DFT results

InRuLaH2 (#194) / r2SCAN / mass per unit volume: 7.41 g/cm³ / energy relative to competing phases: 50 meV/atom / cohesive energy (E_coh): 3.94 eV/atom / D(EF): 0.43 per eV per atom
Al4ZnMgAs4Te2 (#31) / r2SCAN / mass per unit volume: 4.10 g/cm³ / energy relative to competing phases: 62 meV/atom / cohesive energy (E_coh): 3.42 eV/atom